Relaxed structures from a DFT study of Cl on S's site at the S core of the 30° Shockley partial in ZnS (F-43m)

They can include metastable forms and reference structures, such as a clean host or a free molecule. Learned potentials proposed many of the starting structures, and made any amorphous part.

The defect in the dipole's cell (ClS287Zn288, net moment 1 μB), relaxed in r2SCAN:
576
Lattice="20.4859 -18.6917 0.9476 19.2474 18.6917 -1.1336 0 0 15.2456" pbc="T T T"
Zn 12.668 9.682 -0.462
Zn 25.9 9.759 -0.526
S 12.693 12.033 -0.457
S 25.893 12.077 -0.483
S 21.55 5.832 -0.37
Zn 17.106 6.575 -0.367
Zn 23.735 6.63 -0.427
S 17.096 8.916 -0.398
S 23.712 8.955 -0.442
Zn 19.298 9.705 -0.393
S 19.313 12.041 -0.37
Zn 14.908 12.801 -0.383
Zn 21.514 12.84 -0.398
Zn 21.618 3.503 -0.289
S 21.553 15.172 -0.33
Zn 17.177 15.936 -0.292
Zn 13.178 0.388 -0.055
Zn 19.612 0.385 -0.103
Zn 17.575 -2.733 0.089
Zn 24.198 -2.731 0.103
Cl 11.008 -0.582 0.141
S 15.399 -3.528 0.172
S 28.753 -3.44 0.208
Zn 28.741 -5.811 0.301
S 13.266 -6.657 0.372
Zn 11.052 -2.961 0.41
Zn 8.849 -5.858 0.562
S 8.834 -3.534 0.644
S 35.445 -3.548 0.638
Zn 30.988 -2.714 0.57
Zn 4.51 -2.711 0.752
S 37.783 -0.415 0.766
Zn 35.61 0.379 0.817
S 4.597 -0.376 0.854
S 31.121 -0.373 0.883
Zn 2.425 0.411 0.919
Zn 8.888 0.382 0.913
S 35.749 2.709 0.999
Zn 4.829 3.521 1.096
S 9.323 2.664 1.186
Zn 31.427 3.577 1.153
S 31.442 5.887 1.199
Zn 7.116 6.605 1.248
S 29.228 2.87 1.349
S 11.556 5.747 1.406
Zn 27.02 6.686 1.353
S 27.008 8.996 1.369
Zn 24.804 12.858 1.439
Zn 11.585 3.373 1.471
S 18.237 5.818 1.544
S 24.85 5.852 1.472
Zn 13.764 6.544 1.492
Zn 20.432 6.603 1.535
S 13.774 8.897 1.451
S 20.409 8.935 1.511
Zn 15.981 9.681 1.505
Zn 22.605 9.73 1.47
S 16.006 12.025 1.524
S 22.607 12.058 1.5
Zn 18.213 12.815 1.54
S 16.112 2.701 1.598
S 22.735 2.719 1.623
Zn 18.305 3.483 1.624
Zn 24.902 3.528 1.554
S 18.262 15.153 1.608
Zn 20.471 15.959 1.585
S 27.221 -0.411 1.736
S 20.723 -0.401 1.816
Zn 16.326 0.372 1.818
Zn 22.894 0.393 1.79
S 14.161 -0.42 1.886
Zn 29.257 0.628 1.905
S 23.088 -15.946 2.03
S 18.689 -3.51 2.003
S 25.342 -3.5 2.026
Zn 20.875 -2.73 1.978
Zn 18.703 -15.178 2.07
S 18.764 -12.846 2.136
S 25.376 -12.829 2.115
Zn 20.968 -12.055 2.104
S 20.987 -9.72 2.122
Zn 23.192 -8.944 2.123
S 23.183 -6.605 2.086
Zn 18.749 -5.839 2.091
Zn 25.389 -5.841 2.12
Zn 14.289 -2.748 2.074
Zn 27.549 -2.727 2.063
Zn 14.4 -12.054 2.227
S 27.623 -9.732 2.186
Zn 16.585 -8.948 2.175
S 16.559 -6.623 2.156
S 29.851 -6.609 2.224
S 14.392 -9.739 2.261
Zn 29.837 -8.972 2.277
Zn 12.168 -5.9 2.297
S 12.149 -3.598 2.306
Zn 9.968 -8.942 2.402
Zn 32.075 -5.876 2.39
S 9.955 -6.63 2.45
S 32.121 -3.527 2.457
Zn 34.354 -2.769 2.549
S 5.577 -3.512 2.643
Zn 7.78 -2.707 2.595
S 34.519 -0.43 2.714
Zn 38.881 0.391 2.682
S 1.325 -0.393 2.817
S 7.818 -0.399 2.771
Zn 5.681 0.407 2.783
Zn 32.358 0.369 2.781
Zn 34.676 3.506 2.915
S 5.93 2.743 2.999
S 32.482 2.708 3.021
Zn 8.194 3.436 3.102
Zn 30.344 6.671 3.117
S 8.221 5.801 3.153
S 10.454 8.915 3.246
Zn 28.149 3.657 3.271
S 28.131 5.951 3.254
Zn 10.445 6.55 3.296
Zn 12.667 9.679 3.35
Zn 25.901 9.757 3.289
S 25.895 12.072 3.331
S 12.765 2.663 3.407
S 26.022 2.734 3.449
S 14.907 5.8 3.407
S 21.552 5.832 3.442
Zn 17.109 6.58 3.444
Zn 23.737 6.629 3.382
S 17.098 8.919 3.414
S 23.711 8.954 3.37
Zn 19.299 9.707 3.418
S 12.692 12.031 3.354
S 19.312 12.042 3.441
Zn 14.907 12.8 3.43
Zn 21.514 12.84 3.414
S 19.437 2.714 3.542
Zn 14.96 3.456 3.488
Zn 21.618 3.503 3.521
S 21.549 15.172 3.481
Zn 17.176 15.936 3.522
S 10.928 -0.548 3.704
S 17.441 -0.403 3.735
S 23.997 -0.4 3.716
Zn 19.611 0.387 3.709
Zn 26.154 0.399 3.659
Zn 12.984 0.332 3.803
Zn 21.994 -15.167 3.94
S 22.003 -3.503 3.895
Zn 17.571 -2.73 3.904
Zn 24.2 -2.73 3.912
S 19.784 -15.965 3.968
S 22.064 -12.829 4.006
Zn 17.676 -12.061 4.05
Zn 24.278 -12.051 4.02
S 24.306 -9.707 4.032
Zn 19.882 -8.945 4.029
S 19.864 -6.613 3.999
S 26.531 -6.587 4.036
Zn 22.062 -5.838 3.985
S 15.397 -3.519 3.988
S 28.764 -3.428 4.005
S 15.479 -12.858 4.119
S 17.684 -9.731 4.075
Zn 26.521 -8.941 4.083
Zn 15.449 -5.841 4.065
Zn 28.742 -5.8 4.107
Zn 13.29 -8.969 4.179
S 13.273 -6.66 4.19
Zn 11.027 -2.729 4.243
S 11.08 -9.71 4.293
Zn 8.852 -5.851 4.378
Zn 31.015 -2.757 4.366
S 8.839 -3.547 4.463
S 35.444 -3.549 4.455
Zn 29.256 0.626 4.539
Zn 4.507 -2.713 4.565
S 37.785 -0.415 4.584
Zn 35.609 0.377 4.638
S 4.576 -0.379 4.676
S 31.288 -0.435 4.71
Zn 2.413 0.413 4.735
Zn 9.158 0.324 4.795
S 35.749 2.709 4.81
Zn 4.829 3.523 4.905
Zn 31.448 3.579 4.933
S 9.327 2.683 5.02
S 31.449 5.888 5.003
S 29.258 2.859 5.15
Zn 7.12 6.6 5.051
S 11.561 5.766 5.218
Zn 27.02 6.687 5.173
S 27.009 8.995 5.187
Zn 24.807 12.863 5.247
Zn 11.575 3.389 5.269
Zn 24.904 3.529 5.337
S 24.851 5.853 5.284
Zn 13.768 6.55 5.302
Zn 20.434 6.606 5.345
S 13.776 8.904 5.264
S 20.411 8.938 5.322
Zn 15.983 9.684 5.317
Zn 22.606 9.733 5.281
S 16.007 12.027 5.336
S 22.609 12.061 5.311
S 16.119 2.707 5.412
S 22.737 2.722 5.434
Zn 18.307 3.487 5.436
S 18.24 5.822 5.356
Zn 18.214 12.816 5.352
S 18.262 15.154 5.421
Zn 20.471 15.959 5.397
S 20.724 -0.398 5.63
S 27.384 -0.347 5.564
Zn 16.317 0.376 5.627
Zn 22.893 0.396 5.606
S 14.167 -0.414 5.693
S 23.085 -15.944 5.842
S 18.69 -3.507 5.816
S 25.37 -3.475 5.831
Zn 20.876 -2.728 5.789
Zn 18.703 -15.177 5.881
S 18.766 -12.844 5.948
S 25.376 -12.826 5.924
Zn 20.97 -12.052 5.915
S 20.991 -9.716 5.933
Zn 23.197 -8.936 5.933
S 23.193 -6.595 5.896
Zn 18.75 -5.836 5.903
Zn 25.4 -5.823 5.927
Zn 14.266 -2.733 5.889
Zn 27.575 -2.68 5.855
Zn 14.406 -12.053 6.035
S 27.624 -9.734 5.994
Zn 16.587 -8.944 5.986
S 16.56 -6.62 5.968
S 29.851 -6.607 6.031
S 14.395 -9.738 6.075
Zn 29.837 -8.972 6.085
Zn 12.159 -5.877 6.098
S 12.129 -3.585 6.091
Zn 9.969 -8.942 6.213
Zn 32.078 -5.887 6.206
S 9.955 -6.635 6.264
S 32.123 -3.538 6.281
Zn 34.353 -2.767 6.366
Zn 7.787 -2.699 6.388
S 5.579 -3.508 6.455
S 34.515 -0.425 6.546
Zn 38.879 0.392 6.499
S 1.321 -0.393 6.635
S 7.832 -0.387 6.554
Zn 5.699 0.416 6.578
Zn 32.367 0.422 6.604
Zn 34.693 3.516 6.727
S 32.488 2.737 6.833
S 5.93 2.751 6.809
Zn 8.193 3.456 6.907
Zn 30.346 6.664 6.918
Zn 28.139 3.613 7.044
S 8.22 5.818 6.966
S 28.14 5.916 7.062
Zn 10.445 6.559 7.105
S 10.455 8.924 7.058
Zn 25.9 9.76 7.101
S 25.894 12.074 7.142
S 12.764 2.672 7.21
S 14.909 5.805 7.219
Zn 23.736 6.631 7.191
S 17.099 8.922 7.225
S 23.711 8.955 7.181
Zn 12.669 9.681 7.163
Zn 19.301 9.709 7.229
S 12.694 12.032 7.171
Zn 14.91 12.8 7.243
Zn 21.515 12.842 7.224
S 26.01 2.748 7.257
Zn 14.957 3.46 7.294
Zn 21.619 3.506 7.329
S 21.551 5.835 7.253
Zn 17.11 6.583 7.255
S 19.314 12.045 7.253
S 21.552 15.174 7.293
Zn 17.179 15.936 7.336
Zn 26.188 0.434 7.416
S 19.44 2.716 7.354
S 17.442 -0.401 7.545
S 24.037 -0.392 7.516
Zn 19.61 0.388 7.521
S 10.937 -0.54 7.554
Zn 12.994 0.339 7.588
S 22.014 -3.496 7.705
Zn 17.565 -2.728 7.713
Zn 24.212 -2.727 7.715
S 19.783 -15.964 7.781
Zn 21.994 -15.165 7.751
S 22.065 -12.827 7.817
Zn 24.279 -12.049 7.829
S 24.307 -9.705 7.842
Zn 19.886 -8.942 7.84
S 19.869 -6.609 7.809
S 26.53 -6.585 7.845
Zn 22.067 -5.833 7.795
S 15.392 -3.519 7.796
S 28.754 -3.431 7.815
S 15.482 -12.851 7.932
Zn 17.681 -12.057 7.861
S 17.688 -9.728 7.886
Zn 26.522 -8.941 7.889
Zn 15.444 -5.839 7.874
Zn 28.741 -5.807 7.915
Zn 13.286 -8.963 7.987
S 13.266 -6.654 7.995
Zn 11.032 -2.736 8.026
S 11.08 -9.718 8.104
Zn 8.852 -5.846 8.184
Zn 30.992 -2.772 8.173
S 8.84 -3.544 8.268
S 35.446 -3.548 8.269
Zn 4.51 -2.708 8.371
S 37.788 -0.414 8.404
S 4.587 -0.373 8.48
S 31.202 -0.407 8.484
Zn 9.111 0.334 8.544
Zn 2.421 0.413 8.546
Zn 35.617 0.38 8.457
S 35.752 2.712 8.626
Zn 4.826 3.526 8.711
Zn 31.467 3.593 8.749
S 9.318 2.688 8.825
S 31.445 5.894 8.816
Zn 29.257 0.624 8.89
Zn 7.116 6.612 8.86
S 29.253 2.869 8.964
S 11.56 5.768 9.028
Zn 27.024 6.677 8.974
S 27.01 8.987 8.995
Zn 11.568 3.39 9.062
S 24.851 5.856 9.095
Zn 13.767 6.551 9.111
S 13.777 8.905 9.077
S 20.411 8.939 9.133
Zn 15.985 9.685 9.129
Zn 22.606 9.735 9.091
S 16.009 12.029 9.149
S 22.61 12.062 9.122
Zn 24.807 12.866 9.056
S 16.118 2.707 9.22
S 22.734 2.72 9.244
Zn 18.305 3.488 9.245
Zn 24.894 3.536 9.154
S 18.239 5.823 9.167
Zn 20.433 6.608 9.156
Zn 18.217 12.817 9.164
S 18.265 15.155 9.235
Zn 20.475 15.961 9.21
S 20.735 -0.397 9.435
S 27.318 -0.382 9.393
Zn 16.317 0.376 9.433
Zn 22.906 0.395 9.403
S 14.166 -0.414 9.499
S 18.692 -3.507 9.624
S 25.362 -3.482 9.646
Zn 20.879 -2.728 9.598
S 23.084 -15.943 9.653
Zn 18.707 -15.176 9.695
S 25.375 -12.823 9.736
Zn 20.972 -12.053 9.728
S 20.992 -9.716 9.745
Zn 23.197 -8.938 9.745
S 23.191 -6.597 9.708
Zn 18.751 -5.836 9.712
Zn 25.397 -5.832 9.74
Zn 14.264 -2.733 9.694
Zn 27.575 -2.737 9.685
S 18.767 -12.844 9.76
Zn 14.407 -12.048 9.846
S 27.623 -9.724 9.806
Zn 16.586 -8.944 9.795
S 16.56 -6.62 9.776
S 29.85 -6.603 9.844
S 14.392 -9.733 9.885
Zn 29.838 -8.968 9.897
Zn 12.156 -5.877 9.904
S 12.124 -3.583 9.898
Zn 9.969 -8.946 10.021
Zn 32.075 -5.877 10.017
S 9.953 -6.637 10.071
S 32.113 -3.521 10.089
Zn 34.35 -2.769 10.176
Zn 7.79 -2.702 10.185
S 5.581 -3.504 10.264
S 34.487 -0.423 10.349
Zn 38.887 0.392 10.317
S 7.837 -0.383 10.352
Zn 5.699 0.42 10.383
Zn 32.348 0.422 10.411
S 1.332 -0.392 10.451
Zn 34.691 3.516 10.541
S 32.48 2.736 10.647
S 5.927 2.753 10.618
Zn 8.182 3.474 10.7
Zn 30.346 6.668 10.738
S 8.217 5.829 10.775
Zn 28.123 3.626 10.883
S 28.139 5.919 10.873
Zn 10.446 6.56 10.915
S 10.455 8.925 10.87
Zn 25.9 9.755 10.908
S 12.763 2.68 11.013
S 14.909 5.805 11.029
Zn 23.733 6.632 11.002
S 17.1 8.921 11.037
S 23.71 8.956 10.992
Zn 12.668 9.686 10.974
Zn 19.302 9.709 11.041
S 12.691 12.04 10.982
S 25.892 12.071 10.951
Zn 21.518 12.842 11.035
S 26.003 2.746 11.07
Zn 14.961 3.462 11.101
Zn 21.613 3.505 11.14
S 21.549 5.834 11.064
Zn 17.111 6.582 11.066
S 19.316 12.044 11.065
Zn 14.908 12.803 11.054
S 21.558 15.175 11.105
Zn 17.175 15.937 11.146
S 19.435 2.714 11.164
S 24.018 -0.399 11.329
Zn 19.611 0.386 11.324
Zn 26.156 0.436 11.274
S 17.443 -0.405 11.351
Zn 12.997 0.358 11.366
S 22.009 -3.5 11.516
Zn 17.568 -2.732 11.521
Zn 24.206 -2.734 11.533
S 10.958 -0.539 11.501
S 19.785 -15.964 11.595
Zn 21.996 -15.166 11.565
S 22.066 -12.829 11.63
Zn 24.279 -12.051 11.643
S 19.866 -6.611 11.62
Zn 22.064 -5.836 11.607
S 15.392 -3.524 11.602
S 28.752 -3.438 11.64
S 15.478 -12.851 11.743
Zn 17.679 -12.058 11.672
S 17.685 -9.729 11.696
S 24.306 -9.707 11.655
Zn 19.885 -8.944 11.651
Zn 26.52 -8.942 11.704
S 26.528 -6.586 11.66
Zn 15.446 -5.845 11.683
Zn 28.741 -5.816 11.734
Zn 13.285 -8.962 11.799
S 13.264 -6.65 11.805
Zn 11.021 -2.755 11.813
S 11.078 -9.714 11.916
Zn 8.849 -5.857 11.989
Zn 30.99 -2.766 11.995
S 8.836 -3.551 12.072
S 35.441 -3.544 12.08
Zn 4.515 -2.708 12.181
S 37.772 -0.412 12.209
S 4.613 -0.373 12.3
S 31.183 -0.4 12.298
Zn 9.064 0.376 12.288
Zn 35.595 0.38 12.269
Zn 2.439 0.41 12.362
S 35.745 2.711 12.438
Zn 4.83 3.523 12.526
S 9.306 2.703 12.625
Zn 31.462 3.59 12.575
S 31.442 5.892 12.631
Zn 7.116 6.61 12.675
Zn 29.249 0.625 12.794
S 29.247 2.871 12.784
S 11.559 5.761 12.841
Zn 27.022 6.68 12.791
S 27.01 8.99 12.804
Zn 11.559 3.386 12.858
S 24.848 5.858 12.904
Zn 13.766 6.549 12.921
S 13.775 8.902 12.886
S 20.41 8.937 12.945
Zn 15.983 9.682 12.939
Zn 22.606 9.733 12.904
S 22.61 12.062 12.934
Zn 24.808 12.864 12.866
S 16.112 2.7 13.033
Zn 24.886 3.539 12.974
S 18.237 5.818 12.979
Zn 20.432 6.604 12.969
S 16.009 12.026 12.958
Zn 18.216 12.815 12.974
S 18.265 15.154 13.042
Zn 20.474 15.959 13.019
S 22.727 2.72 13.052
Zn 18.304 3.484 13.059
S 20.719 -0.401 13.245
S 27.3 -0.389 13.206
Zn 16.334 0.371 13.244
Zn 22.886 0.394 13.217
S 14.175 -0.432 13.291
S 18.688 -3.51 13.434
Zn 20.875 -2.731 13.409
S 23.09 -15.945 13.466
Zn 18.702 -15.177 13.507
Zn 20.969 -12.054 13.539
S 23.188 -6.6 13.52
Zn 18.749 -5.84 13.523
S 25.355 -3.486 13.461
Zn 14.288 -2.751 13.51
Zn 27.569 -2.742 13.514
S 18.764 -12.845 13.571
S 25.377 -12.827 13.55
S 20.989 -9.718 13.556
S 27.623 -9.728 13.619
Zn 16.586 -8.947 13.607
Zn 23.195 -8.941 13.558
S 16.558 -6.623 13.587
Zn 25.394 -5.835 13.556
Zn 14.404 -12.05 13.66
S 14.391 -9.735 13.694
Zn 29.838 -8.971 13.711
S 29.85 -6.607 13.659
Zn 12.16 -5.89 13.72
S 12.126 -3.579 13.704
Zn 9.969 -8.945 13.836
Zn 32.072 -5.869 13.832
S 9.952 -6.632 13.885
S 32.105 -3.514 13.909
Zn 34.342 -2.765 13.988
Zn 7.791 -2.718 13.988
S 5.585 -3.502 14.077
Zn 38.885 0.392 14.116
S 7.89 -0.386 14.163
S 34.469 -0.42 14.16
Zn 5.721 0.412 14.212
S 1.329 -0.393 14.252
Zn 32.316 0.417 14.269
S 5.935 2.746 14.434
Zn 34.68 3.514 14.355
S 32.473 2.736 14.468
Zn 8.186 3.474 14.518
S 8.218 5.823 14.592
Zn 30.341 6.664 14.557
Zn 28.12 3.618 14.717
S 28.133 5.92 14.683
Zn 10.447 6.555 14.729
S 10.455 8.919 14.683
S 12.744 2.648 14.831
S 14.901 5.794 14.841
S 25.993 2.746 14.877
Zn 14.957 3.455 14.916
S 19.437 2.713 14.977
S 23.994 -0.4 15.133
Zn 26.141 0.436 15.082
S 17.441 -0.405 15.169
S 22.002 -3.503 15.328
S 19.785 -15.965 15.403
Zn 21.996 -15.167 15.375
S 22.064 -12.83 15.441
S 19.863 -6.613 15.432
Zn 22.061 -5.839 15.419
Zn 17.676 -12.06 15.484
Zn 24.278 -12.052 15.454
S 17.683 -9.731 15.508
S 24.305 -9.709 15.466
Zn 19.882 -8.946 15.463
Zn 26.52 -8.944 15.518
S 26.528 -6.591 15.472
Zn 15.448 -5.852 15.497
S 15.476 -12.853 15.555
Zn 13.286 -8.969 15.611
S 11.077 -9.716 15.728
